Simulation summary

yttrium silver gold telluride Y2AgAuTe in P-6m2, No. 187, under 6 GPa pressure / WC / density of states within about 0.2 eV of the Fermi energy: 1.007 states/eV per atom
TaMoVCrC2 in P4mm, No. 99 / PBEsol / density of states within about 0.2 eV of the Fermi energy: 0.523 states/eV per atom / G_H: 166.8 GPa / E_VRH: 419.0 GPa / single-crystal elastic constant C11: 494.7 GPa / single-crystal elastic constant C12: 243.4 GPa / single-crystal elastic constant C13: 146.0 GPa
Mg-Au-Zn compound MgAuZn2 in P4/mmm, No. 123 / LDA+SOC / density of states within about 0.2 eV of the Fermi energy: 0.276 states/eV per atom / average Fermi velocity: 11.72 10⁵ m/s
V-Mo-Rh compound V2MoRh in Fm-3m, No. 225 / r2SCAN / density of states within about 0.2 eV of the Fermi energy: 1.231 states/eV per atom / unscreened plasma energy averaged over polarisation directions: 4.894 eV / ρ_0λ averaged over transport directions: 7.083 10⁻¹⁶ Ω m²
Co-Pd-Pt compound Co2PdPt5 in I4/mmm, No. 139, under uniaxial strain of -1.2% in the [001] direction / r2SCAN+rVV10 / density of states within about 0.2 eV of the Fermi energy: 0.774 states/eV per atom / DOS spin polarization near E_F: -19.41 % / largest single-site spin moment (m_max): 2.265 Bohr magnetons / uniaxial stress σ (positive in tension): -2.347 GPa
AlB2-type VB2, under uniaxial strain of +1.5% in the [0001] direction / rSCAN / density of states within about 0.2 eV of the Fermi energy: 0.404 states/eV per atom / average Fermi velocity: 5.003 10⁵ m/s
aluminum indium selenide Al3InSe4 in Pm-3m, No. 221, under uniaxial strain of +0.8% in the [110] direction / LDA (remark: doubtful) / density of states within about 0.2 eV of the Fermi energy: 0.497 states/eV per atom
In-Al-Sn compound InAl2Sn in Fm-3m, No. 225 / r2SCAN (remark: doubtful) / density of states within about 0.2 eV of the Fermi energy: 0.419 states/eV per atom / average Fermi velocity: 13.16 10⁵ m/s
LaYFe2Ge2Si4 in Amm2, No. 38, in the unit cell of LaYRu2Ge2Si4 / PBEsol / density of states within about 0.2 eV of the Fermi energy: 0.454 states/eV per atom
Sr-La-Hg compound SrLa2Hg3 in P4/mmm, No. 123, +1.5% shear, axes [100] and [001] / r2SCAN / density of states within about 0.2 eV of the Fermi energy: 0.919 states/eV per atom / total energy per atom referenced to zero strain: 0.449 meV atom⁻¹ / shear stress: 0.331 GPa
TaNb2Pt3 in P4/mmm / SG4 / density of states within about 0.2 eV of the Fermi energy: 0.595 states/eV per atom
Ag-Cu-Al compound AgCuAl2 in I-4m2, No. 119 / HSEsol / density of states within about 0.2 eV of the Fermi energy: 0.303 states/eV per atom / average Fermi velocity: 10.12 10⁵ m/s
ZrWS2Te2 in P3m1, at 2 GPa / MS-PBEl / density of states within about 0.2 eV of the Fermi energy: 0.366 states/eV per atom
Ti-Zr compound Ti3Zr in Cmmm, No. 65 / HSEsol / density of states within about 0.2 eV of the Fermi energy: 1.165 states/eV per atom / average Fermi velocity: 4.046 10⁵ m/s
Zr2MgAl in Pmmm, on the lattice of Zr2ZnAl / MS-B86bl / density of states within about 0.2 eV of the Fermi energy: 0.747 states/eV per atom / average Fermi velocity: 3.377 10⁵ m/s
BAl3Sb4 in R3m, No. 160, under 1.5 GPa pressure / PBEsol / density of states within about 0.2 eV of the Fermi energy: 0.034 states/eV per atom